Ga2N4SnZn (I-42m) (temperature: 300, mass of: N, mass: 31.0) was studied in Boltzmann equation in r2SCAN, with N's mass set to 31, where its orientation-averaged phonon thermal conductivity at 300 K from the Boltzmann transport equation using r²SCAN and a modified mass for one element equals 56.56 W m⁻¹ K⁻¹, its maximum directional κL at 300 K from the r2SCAN phonon Boltzmann transport equation with one element's mass modified equals 58.96 W m⁻¹ K⁻¹, its smallest principal component of the lattice thermal conductivity tensor at 300 K from the Boltzmann transport equation with r²SCAN and a modified mass for one element equals 55.35 W m⁻¹ K⁻¹, its κL,max/κL,min at 300 K (r²SCAN, BTE, mass of one element modified) equals 1.07, its direction-averaged κL at 300 K without isotope scattering (r2SCAN phonon BTE, modified atomic mass for one element) equals 59.74 W m⁻¹ K⁻¹ and its r²SCAN BTE mode-averaged phonon linewidth normalized by frequency at 300 K with mass substitution on one element equals 0.43 %.
Mg2SSe (R-3m) (temperature: 300, mass of: S, mass: 79.0) was studied in Boltzmann equation in r2SCAN+rVV10, with S's mass set to 79, where its orientation-averaged phonon thermal conductivity at 300 K from the Boltzmann transport equation using r²SCAN and a modified mass for one element equals 7.36 W m⁻¹ K⁻¹, its maximum directional κL at 300 K from the r2SCAN phonon Boltzmann transport equation with one element's mass modified equals 8.39 W m⁻¹ K⁻¹, its smallest principal component of the lattice thermal conductivity tensor at 300 K from the Boltzmann transport equation with r²SCAN and a modified mass for one element equals 6.84 W m⁻¹ K⁻¹, its κL,max/κL,min at 300 K (r²SCAN, BTE, mass of one element modified) equals 1.23, its direction-averaged κL at 300 K without isotope scattering (r2SCAN phonon BTE, modified atomic mass for one element) equals 7.55 W m⁻¹ K⁻¹ and its r²SCAN BTE mode-averaged phonon linewidth normalized by frequency at 300 K with mass substitution on one element equals 2.75 %.